[r2SCAN] Sc3InN4 (I4/mmm), -2% uniaxial strain along [001]: V/N = 11.7 Å^3/atom
[revTPSS] tetragonal Al5P4As (I-4m2), at 1 GPa: V/N = 20.8 Å^3/atom